Calculations on an O atom (bonded to 2 Ga and 1 Zn; to 2 Ga and 2 Zn without the defect; 3.00 Å from the defect) at interstitial H (charge +1; as a hydroxyl; nearest metals Ga at 2.4 Å, Zn at 2.6 Å, Zn at 2.9 Å, Ga at 3.2 Å and Zn at 3.2 Å) in Ga-Zn-O in the amorphous phase (Ga:Zn at. ratio 1:1) with LAK on r2SCAN geometries (remark: such values missed their lab check; a learned potential made the glass; includes a lasting rearrangement of the glass) yield a nuclear quadrupole coupling constant C_Q of ¹⁷O of 4.85 MHz.

With r²SCAN, we obtain for Sn incorporated on the Si sublattice (Sn$_{\mathrm{Si}}$) in RuSi [Pm$\bar{3}$m, cubic] (remark: not checked against measurements) a heat of solution of tin (references: bulk Sn and bulk Si) of 2.22 eV.

With rev-vdW-DF2, we obtain for an ordered monolayer of the thiol C12H23F3S (R-SH → RS* + H*, R = 12,12,12-trifluorododecyl, H* on a surface anion) on pristine (10$\bar{1}$0) face of AlN (coverage 3.24 molecules nm⁻², 1 per surface cell) (remark: this kind of calculation missed its lab check) a d$_{SAM}$ (top uncoated-surface atom to top adsorbate atom, excl. H) of 12.5 Å.

With r2SCAN+rVV10, we obtain for the reaction O-Fe(C5H5)* + O3 → O-Fe(C5H5O3)* (oxidant's insertion; following O-H* + FeCp2 → O-Fe(C5H5)* + CpH; the grafted Fe is bonded to one O and one OH of the surface) on hydroxylated α-cristobalite SiO$_{2}$(101) with 4.9 single silanols per nm² (slab model with a 1.63 nm² lateral cell) (remark: not checked against measurements) an adsorption energy prior to reaction, negative for binding of -0.77 eV, a reaction energy relative to the separated reactants of -1.38 eV and a reaction energy at the most stable site found, from separated reactants to product of -1.54 eV.

With DD-PBE0 on HSE06 geometries, we obtain for a Cd substitutional (Cd$_{\mathrm{Ge}}$) in diamond-cubic Ge (at the measured lattice, charge -1, spin 1/2, about Cs symmetry, nucleus: Cd with 4 Ge at 2.51 to 2.58 Å, part of the defect, 2.58 Å from the atom with the most spin) (remark: probably depends on the cell's size; sensitive to the k-mesh) an atomic spin population (Voronoi partitioning) of 0.067 electrons.

With r2SCAN on r2SCAN+rVV10 geometries, we obtain for 2H-WSe2 (P63/mmc) with Hf on 4.17% of the W sites (6.7×10²⁰ cm⁻³) (bulk layered crystal, periodic array of neutral dopants, at the undoped r2SCAN+rVV10 lattice, no spin-orbit coupling) (remark: not checked against measurements) a height of the conduction valley at 0.25 of the K-to-H distance above the conduction band minimum in the pristine host of 0.255 eV, a change on doping in the energy of the conduction valley at 0.25 of the way from K to H relative to the band edge of 0.012 eV, an energy depth of the K valence valley under the valence band edge, undoped host of 0.225 eV and a doping-induced change in the energy separation between the valence band maximum and the valence valley at K of -0.058 eV.

With r2SCAN on HSE06 geometries, we obtain for the N–Ta complex (N$_{\mathrm{O}}$–Ta$_{\mathrm{Hf}}$) in ordered Hf$_{0.5}$Zr$_{0.5}$O$_{2}$ [Pc, monoclinic] (polar orthorhombic phase, Hf and Zr in alternate (001) planes, charge -1, spin 1/2, on the O site with 2 Hf and 2 Zr at a mean 2.19 Å, about C1 symmetry, nucleus: Ta with 1 N at 2.03 Å and 6 O at 2.06 to 2.35 Å, part of the defect and with the most spin) an atomic spin population (Voronoi partitioning) of 0.591 electrons.

With harmonic transition-state theory on rev-vdW-DF2, we obtain for the ALD surface step MoCl$_{4}$* + Al* → MoCl$_{3}$* + AlCl* on Mo(321) with 5.4 nm⁻² of preadsorbed Al (slab area 1.11 × 10⁻¹⁴ cm² per cell) (remark: this method missed its lab check on clean surfaces' barriers; it may split as it lands; only an estimate, as no saddle converged; may be too fast, as any rise to the separated fragments isn't counted) a log10 of the forward rate constant in s⁻¹ at 200 °C, per site at unit coverages of 5.6, a log10 of the forward rate constant in s⁻¹ at 300 °C, per site at unit coverages of 6.9 and a log10 of the forward rate constant in s⁻¹ at 400 °C, per site at unit coverages of 7.9.

Calculations on the exchange reaction HfH(CH$_{3}$O)$_{3}$(g) + AlH$_{3}$(g) → HfH$_{2}$(CH$_{3}$O)$_{2}$(g) + AlH$_{2}$(CH$_{3}$O)(g) with PBE0-D3(BJ)//ωB97X-D3(BJ) (remark: not checked against measurements) yield an enthalpy change of the reaction at 298 K of 48.4 kJ mol⁻¹.

With r²SCAN, we obtain for an In atom (bonded to 6 O; 2.61 Å from the defect) at interstitial H (charge -1; as a hydroxyl; nearest metals In at 2.5 Å, In at 2.6 Å, Ga at 2.6 Å, In at 2.6 Å and In at 2.8 Å) in amorphous oxide with a metal composition of In:Ga:Zn = 3:2:1 (remark: not checked against measurements; a learned potential made the glass; it may ionize in a larger cell; metals trap two of the electrons, and in HSE06 such forms are almost never as stable as charge +1; without the cell's charged background, about 0.2 eV higher per unit of positive charge; with the core hole its sign may differ) an initial-state indium 1s core-electron binding energy minus its mean value in the film without defects of -0.61 eV and an In 1s binding energy shift in the initial-state approximation, relative to the same atom without the defect of -0.15 eV.

Calculations on the W–Y complex (W$_{\mathrm{Hf}}$–Y$_{\mathrm{Hf}}$) in monoclinic HfO$_{2}$ [P2$_{1}$/c, monoclinic] (ground-state configuration in each charge state) with DD-r2SCAN (remark: the supercell may bias an open shell's anisotropy; not checked against measurements) yield a lowest eigenvalue of the elastic dipole tensor in charge state 0 (positive for lattice expansion) of 2.1 eV, an intermediate eigenvalue of the elastic dipole tensor in charge state 0 (positive for lattice expansion) of 3.3 eV and a largest principal value of the elastic dipole tensor in charge state 0 (positive for lattice expansion) of 3.6 eV.

With DD-PBE0 on HSE06 geometries, we obtain for Au on Si's site next to Sb on Si's site in diamond cubic Si [Fd-3m] (charge +1, spin 1/2, about Cs symmetry, nucleus: Si with 4 Si at 2.35 to 2.37 Å, 7.81 Å from the atom with the most spin, mean of 2 alike) (remark: the ground state is unsure) an atomic spin population (Voronoi partitioning) of 0.017 electrons.